First-principles data

Calculations on an AlInN₂(100) [wurtzite (11-20)]/InGa₃N₄(010) [wurtzite (11-20)] junction with r²SCAN+rVV10 yield a W_sep of 4.28 J/m^2, a shortest nearest-neighbour distance across the interface of 1.88 Å and a dipole-induced potential shift at the interface of 0.32 eV.
Calculations on an Ag₂SO₄(001)/PbS(100) junction with r²SCAN+rVV10 yield a W_sep of 0.65 J/m^2, a shortest nearest-neighbour distance across the interface of 2.48 Å and a dipole-induced potential shift at the interface of 1.20 eV.
Calculations on Fm-3m YP(100) on P4/mmm K2PtCl4(111) with r²SCAN+rVV10 (remark: this method failed a lab check: work of separation) yield a W_sep of 0.61 J/m^2.
Calculations on P4/mmm FePd(100) on P42/nmc HfO2(100) with r²SCAN+rVV10 (remark: this method failed a lab check: work of separation) yield a W_sep of 2.15 J/m^2.
With r²SCAN+rVV10, we obtain for Fd-3m Bi2Ru2O7(110) on F-43m TiPtGe(110) (remark: this method failed a lab check: work of separation) a W_sep of 2.92 J/m^2.
Calculations on a NbAs(101)/CuS(0001) junction with r²SCAN+rVV10 yield a W_sep of 2.23 J/m^2, a shortest nearest-neighbour distance across the interface of 2.35 Å and a contact potential Vc of 0.76 eV.
Calculations on I4/mcm Hf2Si(101) on P42/n Nb3Si(100) with r²SCAN+rVV10 yield a W_sep of 3.79 J/m^2, a shortest nearest-neighbour distance across the interface of 2.52 Å and a contact potential Vc of -0.19 eV.
With r²SCAN+rVV10, we obtain for a RbHoS₂(10-14)/La₂SiO₅(010) junction a W_sep of 0.77 J/m^2, a shortest nearest-neighbour distance across the interface of 2.15 Å and a dipole-induced potential shift at the interface of 0.31 eV.
Calculations on Ag(001) in contact with Sc₂O₃(110) (bixbyite type) with r²SCAN+rVV10 (remark: this method failed a lab check: a work of adhesion's change between two substrates) yield a W_sep of 0.84 J/m^2, a metal–substrate work of adhesion Wa (not exceeding 2σ_metal) of 0.84 J/m^2 and an equilibrium wetting angle θeq of 111 degrees.
With r²SCAN+rVV10, we obtain for a Hf(0001)/Pd₄S(100) junction a W_sep of 5.12 J/m^2, a shortest nearest-neighbour distance across the interface of 2.57 Å and a contact potential Vc of -0.25 eV.
With r²SCAN+rVV10, we obtain for a hexagonal La(0001)/CaB₂O₄(001) junction (remark: this method failed a lab check: work of separation) a W_sep of 0.60 J/m^2.
With r²SCAN+rVV10, we obtain for a CaS(100)/PaOBr₃(10-1) junction a W_sep of 0.15 J/m^2, a shortest nearest-neighbour distance across the interface of 3.15 Å and a dipole-induced potential shift at the interface of -0.49 eV.
With r²SCAN+rVV10, we obtain for an AlInAs₂(100) [zincblende (110)]/AlGaAs₂(112) [zincblende (110)] junction, coincidence cell 4 a W_sep of 1.86 J/m^2, a smallest atom-to-atom distance between the two slabs of 2.43 Å and a dipole-induced energy shift at the interface of 0.00 eV.
Calculations on Pbcn V2C(010) on I4/mmm WSi2(110) with r²SCAN+rVV10 yield a W_sep of 4.19 J/m^2, a shortest nearest-neighbour distance across the interface of 1.95 Å and a contact potential Vc of -0.74 eV.
Calculations on a TiSi(210)/ZrGeO₄(001) junction with r²SCAN+rVV10 (remark: this method failed a lab check: work of separation) yield a W_sep of 1.33 J/m^2.
Calculations on a GaP(110)/GaSb(110) junction with r²SCAN+rVV10 yield a W_sep of 0.75 J/m^2, a shortest nearest-neighbour distance across the interface of 2.39 Å and a dipole-induced potential shift at the interface of 0.40 eV.